Simulation summary

ScHf₄Rh₅ in P4/mmm, #123, (101) surface plane, film thickness 9.5 Å
functional: HSE06
remark: doubtful: it includes the strain energy of another functional's geometry
surface energy per unit area: 2.11 J/m^2

Mo6PtAg in Pm-3, Ni substituting for Pt, 1 in 4
functional: BEEF-vdW
N(E) within ~0.4 eV of EF: 0.978 states/eV per atom

Ta₂O₅ in Pmmn, #59, Mn_Ta defect, 25% Mn-doped
functional: HSE06
theoretical largest energy gap near the Fermi level: 1.058 eV
theoretical gap between the highest occupied and lowest unoccupied levels: 1.058 eV
net spin magnetisation per cell: 2 μ_B
largest on-site spin moment: 2.571 μ_B
experiment: undoped Ta2O5 (phase not stated): band gap = 4.2 eV (300 K)

Zr₂Mo₂C₃ in R3m, #160
functional: r2SCAN
lattice constant a: 3.190 Å
cell parameter along the c axis: 30.64 Å
calculated density: 7.572 g/cm³
mean distance to the closest neighbouring atom: 2.192 Å
minimum distance between any two atoms: 2.087 Å

V₂PdAgS₄ in P3̄m1, #164, neutral Pd_S defect (next to 1 Ag and 3 V), supercell of 32 atoms
functional: PBEsol
N(E) within ~0.4 eV of EF: 0.421 states/eV per atom

CoGa2 in Fddd
functional: MACE-MPA-0 (machine-learned potential)
polycrystalline shear modulus in the Voigt-Reuss-Hill approximation: 52.76 GPa
Hill Young's modulus EH: 136.2 GPa
isotropic Poisson ratio (VRH): 0.291
polycrystalline longitudinal sound velocity: 4.783 km s⁻¹
transverse sound velocity vt of the polycrystalline aggregate: 2.599 km s⁻¹
ΘD (elastic): 357.7 K

C54 TiSi₂, Sn_Ti defect, 1/12 substitution
functional: LDA
remark: doubtful: it includes the strain energy of another functional's geometry
energy of substitution: 4.78 eV

MnFe2Ni3 in Amm2, (010) surface, 6.9 Å film
functional: HISS
magnetic moment per atom: 2.13 Bohr magnetons per atom

CoCu₂Al₄, (100)-oriented film, thickness t ≈ 12 Å (ordered-cell indices), Mg substitution at the outermost Al sites
functional: HSEsol
theoretical E_gap: 0.00 eV

Ta₂Sn₂S₇Se in P3m1, #156, neutral Ta_Sn defect (site 2 of 2), 48-atom supercell, elemental reference states
functional: rVV10
formation enthalpy: -1.62 eV

Co₄NiAl₅ in P4/mmm, #123, (110) surface plane, film thickness 8.0 Å
functional: HSEsol
work function: 4.77 eV

β-ZnMoO₄, Ge_O defect (2-fold site), 12.5% Ge-doped
functional: r2SCAN+D3(BJ)
remark: doubtful: differences from other cells or methods may come from unequal k-meshes, smearings or other settings
largest on-site spin moment: 1.024 μ_B

CsAlCl₄ in Pnma, #62, neutral V_Al defect, 24-atom supercell, elemental reference states
functional: PBEsol
remark: doubtful: the cell, or its vacuum, may be too small for this result
formation enthalpy: 7.56 eV

Pt₂Pd₈Bi in C2/m, #12
functional: r2SCAN
ΔHf: -0.12 eV atom⁻¹

AgFeO₂, (001)-oriented film, slab thickness of about 10 Å, surface indexed in the ordered cell
functional: r2SCAN
remark: doubtful
work function: 4.21 eV

SnWMoS6 in Cm, sheet, 2 layers
functional: mBEEF
VBM depth below vacuum: 5.87 eV

MgZrPd₂ in Fm3̄m, #225, (110) surface plane, film thickness 9.2 Å
functional: PET-MAD-S 1.6 (machine-learned potential)
surface energy per unit area: 1.35 J/m^2

YNiCuZn in R3m, #160, neutral Ni_Y defect, supercell of 32 atoms
functional: HSE06
N(E) within ~0.4 eV of EF: 0.432 states/eV per atom

Nb₆RuIn in Pm3̄, #200
functional: LAK
N(E) within ~0.4 eV of EF: 0.683 states/eV per atom

IrNi₄, (100)-oriented film, ~8 Å thick ({310} of the parent cubic lattice), outermost Ni replaced by Fe
functional: vdW-DF-cx
work function: 4.17 eV

Y₂Mn₃NiSi₄ in P4̄m2, #115
functional: vdW-DF2
N(E) within ~0.4 eV of EF: 0.693 states/eV per atom
DOS spin polarization near EF: -13.13 %
largest on-site spin moment: 2.098 μ_B

Sc₅CuZn₄ in P4/mmm, #123
functional: PBEsol
volume per atom: 17.7 Å³/atom

Ba₂IrO₄ in I4/mmm, #139, (001) surface plane, film thickness 19.8 Å
functional: TM
remark: doubtful: the run may have ended in a false, metastable or unconverged electronic or spin state
work function: 2.13 eV

SrNi2As2O8 in R-3, N substituting for O (4-fold site), 1 in 32
functional: evGW0@r2SCAN
theoretical largest energy gap near the Fermi level: 3.412 eV
theoretical gap between the highest occupied and lowest unoccupied levels: 3.412 eV